Computed values

fluorinated wurtzite ZnO(10-10), with 11.9 F per nm², band of the symmetric Zn-F stretch of F bonded to two Zn (4 modes per cell), 1.3 nm² cell by GGA-PBEsol → mean length of the stretching bonds 1.943 Å
hydrogenated amorphous silicon, with 10% H (modelled as H12Si108), reaction Si-H + H2S → Si-SH + H2 of one molecule with one Si-H bond, at one 1.5 Å bond picked for a low product, with the attacked Si bonded to 1 H and 3 Si, and the leaving H to 1 Si by PBE0-D3(BJ) on r2SCAN+rVV10 geometries (remark: barely checked against measurements; a learned potential made the glass; some cells of the glass have a lower form; probably about 0.2 eV too low, to judge by coupled cluster on molecules) → transition-state energy (relative to the free gas and the empty glass) 1.37 eV
interstitial O in amorphous In-Ga-Zn-O with an In:Ga:Zn atomic ratio of 1:3:2, per-site values, averaged by HISS (remark: a learned potential made the glass; not checked against measurements; it may sooner change its charge at some sites; a lower hop is often missed) → lowest single-hop barrier (charge -2, the spare oxide ion moves on) 0.99 eV
HfSiO<sub>4</sub> (space group I4<sub>1</sub>/amd), yttrium-for-hafnium substitution adjacent to an yttrium-for-hafnium substitution, charge 0, spin 1, about C2h symmetry, nucleus: O with 1 Si at 1.68 Å and 2 Y at 2.35 to 2.45 Å, with the most spin, mean of 2 alike by PBEsol on HSE06 geometries → isotropic ¹⁷O hyperfine coupling a -7.90 MHz, axial ¹⁷O hyperfine coupling b (A∥ = a + 2b) -34.0 MHz, quadrupole coupling eQVzz/h of ¹⁷O -6.64 MHz, net spin on the atom (in its Voronoi cell) 0.462 electrons
amorphous ternary oxide containing gallium and zinc in a mole ratio of 1 to 5, O atom (neighbours Ga at 1.92 Å (which has 4 O), Zn at 1.97 Å (4 O), Zn at 2.05 Å (4 O), Zn at 2.13 Å (3 O); 2.51 Å from the defect) at an O vacancy holding one H (charge -1; as H on metal; the missing O was bonded to 1 Ga and 3 Zn; nearest metals Ga at 1.6 Å, Zn at 1.8 Å, Zn at 2.1 Å, Zn at 2.7 Å and Ga at 3.2 Å) by HSE06 on r2SCAN geometries (remark: such values missed their lab check; a learned potential made the glass; metals trap two of the electrons, and in HSE06 such forms are almost never as stable as charge +1) → quadrupole coupling C_Q of ¹⁷O -2.63 MHz, field-gradient asymmetry η 0.52
alpha-quartz SiO2 (space group P3221), As on Si's site next to Hf on Si's site, charge 0, spin 1/2, about C1 symmetry, nucleus: O with 1 Si at 1.63 Å, 1 As at 1.86 Å and 1 Hf at 2.84 Å, 1.86 Å from the atom with the most spin by HSE (remark: this charge is never the stable one) → net p spin on the atom (in its PAW sphere) 0.190 electrons
aqueous conversion of [Fe(H3SiO4)(OH)(H2O)4] (octahedral, quintet, ligand bound by 1 O, protonated at O ×3) to [Fe(H3SiO4)(OH)(H2O)2] (tetrahedral, quintet, ligand bound by 1 O, protonated at O ×3), balanced by liquid water; ligand, in any protonation state: silicate by PBE0-D3(BJ)/SMD//B3LYP-D4 with no outer waters (remark: not checked against measurements) → standard Gibbs energy change at 25 °C -12.1 kJ/mol
As• site back-bonded to two Ga and one As, near the interface of Al<sub>2</sub>O<sub>3</sub> grown on As-terminated GaAs(001), 1.6 Å into the GaAs from interface 2, the lower As-terminated (001) face of GaAs against Al2O3, total charge +1, reaction: As-H + H on an anion → bare As + H2 by HSE (remark: one path at one site in one model; the bonds that change differ from those named; an end point may not be fully relaxed; more than one step, with one saddle converged; not checked against measurements) → forward barrier 0.78 eV
ordered Hf<sub>0.5</sub>Zr<sub>0.5</sub>O<sub>2</sub> (space group P2<sub>1</sub>), platinum-for-zirconium substitution, ordered alloy by HSE → distance from the Pt atom to its nearest neighbour, O (charge -1) 2.02 Å, displacement of the Pt atom from the lattice site (charge -1) 0.32 Å, distance from the Pt atom to its nearest neighbour, O (charge -2) 1.97 Å, displacement of the Pt atom from the lattice site (charge -2) 0.89 Å, distance from the Pt atom to its nearest neighbour, O (charge -4) 2.01 Å, displacement of the Pt atom from the lattice site (charge -4) 1.26 Å
vapor-phase abstraction reaction of IrH(CO)<sub>4</sub> with chlorine atoms producing Ir(CO)<sub>4</sub> and HCl by transition-state theory with Eckart tunneling on ωB97M-V//ωB97X-D3(BJ) (remark: not checked against measurements; in ωB97M-V at 300 °C it's limited by collisions, so only an upper bound; overstated, as the saddle lies below the reactants; strong spin-orbit coupling is left out) → log10 of the reaction probability per collision (100 °C, high-pressure limit) 0.0, log10 of the reaction probability per collision (200 °C, high-pressure limit) 0.0, log10 of the reaction probability per collision (300 °C, high-pressure limit) 0.0, log10 of the reaction probability per collision (400 °C, high-pressure limit) 0.0
BH<sub>2</sub> adsorbed on the Mo(321) surface with 1.8 preadsorbed acetylacetonate ligands per nm², 1.67 nm² cell, acac: acetylacetonate by optB88-vdW//rev-vdW-DF2 (remark: the same calculation in rev-vdW-DF2 missed its lab check on clean surfaces; the layer has a lower arrangement that the search missed; the clean surface's cell may differ in width) → change in adsorption energy from the clean surface (positive if weaker) -0.04 eV
clean anatase TiO<sub>2</sub>(101) surface, S atom (bonded to 2 H, and to Ti of the surface; donating 2 H bonds to O) of intact adsorbed H2S, adsorption density 0.86 nm⁻² by r2SCAN+rVV10 → bond length S-H 1.35 Å, bond length S-Ti (to the surface) 2.79 Å, shortest hydrogen-bond length from H to its acceptor (donated to O) 2.25 Å, height above the adsorbate-free surface's top heavy atom 1.8 Å